Formula	Symmetry	Functional	Result
Sr2PdCuN	P4/mmm	r2SCAN	imaginary part of the interband dielectric function at 3 eV 9.3; imaginary part of the interband dielectric function at 5 eV 2.8
cubic MgZrCuAg	F-43m	r2SCAN	imaginary part of the interband dielectric function at 3 eV 7.6; imaginary part of the interband dielectric function at 5 eV 9.6
Sr3CuAu	C2/m	r2SCAN	imaginary part of the interband dielectric function at 3 eV 2.6; imaginary part of the interband dielectric function at 5 eV 3.0
rhombohedral Ta₂NbBe₉	R-3m	r2SCAN	imaginary part of the interband dielectric function at 3 eV 18; imaginary part of the interband dielectric function at 5 eV 8.1
monoclinic Y₃AuGa₃	C2/m	r2SCAN	imaginary part of the interband dielectric function at 3 eV 9.8; imaginary part of the interband dielectric function at 5 eV 9.8
monoclinic Sc₄ZnGa	P2₁/m	r2SCAN	imaginary part of the interband dielectric function at 3 eV 13; imaginary part of the interband dielectric function at 5 eV 5.5
CoPd2Ag	P4/mmm	r2SCAN	imaginary part of the interband dielectric function at 0.5 eV 96; imaginary part of the interband dielectric function at 0.75 eV 83; imaginary part of the interband dielectric function at 1 eV 44; imaginary part of the interband dielectric function at 1.25 eV 28; imaginary part of the interband dielectric function at 1.5 eV 32; imaginary part of the interband dielectric function at 2 eV 19
rhombohedral Li₃Si₉B₃₆C	R3m	r2SCAN	imaginary part of the interband dielectric function at 0.5 eV 21; imaginary part of the interband dielectric function at 0.75 eV 11; imaginary part of the interband dielectric function at 1 eV 7.7; imaginary part of the interband dielectric function at 1.25 eV 4.4; imaginary part of the interband dielectric function at 1.5 eV 2.9; imaginary part of the interband dielectric function at 2 eV 2.0
monoclinic ScRhP	P2₁/m	r2SCAN	imaginary part of the interband dielectric function at 0.5 eV 41; imaginary part of the interband dielectric function at 0.75 eV 22; imaginary part of the interband dielectric function at 1 eV 19; imaginary part of the interband dielectric function at 1.25 eV 13; imaginary part of the interband dielectric function at 1.5 eV 12; imaginary part of the interband dielectric function at 2 eV 18
orthorhombic Co₃B	Cmcm	r2SCAN	imaginary part of the interband dielectric function at 0.5 eV 59; imaginary part of the interband dielectric function at 0.75 eV 51; imaginary part of the interband dielectric function at 1 eV 42; imaginary part of the interband dielectric function at 1.25 eV 29; imaginary part of the interband dielectric function at 1.5 eV 23; imaginary part of the interband dielectric function at 2 eV 20
Zr2SnSiTe2	P-4m2	r2SCAN	imaginary part of the interband dielectric function at 3 eV 17; imaginary part of the interband dielectric function at 5 eV 13
monoclinic CaSc₅S₆	C2/m	r2SCAN	imaginary part of the interband dielectric function at 3 eV 0.54; imaginary part of the interband dielectric function at 5 eV 5.6
tetragonal Y₂Cu₂Zn	P4/mbm	r2SCAN	imaginary part of the interband dielectric function at 0.5 eV 72; imaginary part of the interband dielectric function at 0.75 eV 46; imaginary part of the interband dielectric function at 1 eV 30; imaginary part of the interband dielectric function at 1.25 eV 23; imaginary part of the interband dielectric function at 1.5 eV 18; imaginary part of the interband dielectric function at 2 eV 10
orthorhombic Mg₈IrPd₂	Immm	r2SCAN	imaginary part of the interband dielectric function at 0.5 eV 55; imaginary part of the interband dielectric function at 0.75 eV 45; imaginary part of the interband dielectric function at 1 eV 38; imaginary part of the interband dielectric function at 1.25 eV 30; imaginary part of the interband dielectric function at 1.5 eV 21; imaginary part of the interband dielectric function at 2 eV 12
Ca4CuAl3	Pmm2	r2SCAN	imaginary part of the interband dielectric function at 0.5 eV 47; imaginary part of the interband dielectric function at 0.75 eV 47; imaginary part of the interband dielectric function at 1 eV 30; imaginary part of the interband dielectric function at 1.25 eV 19; imaginary part of the interband dielectric function at 1.5 eV 17; imaginary part of the interband dielectric function at 2 eV 10
orthorhombic CuAuGa	Ama2	r2SCAN	imaginary part of the interband dielectric function at 3 eV 13; imaginary part of the interband dielectric function at 5 eV 5.5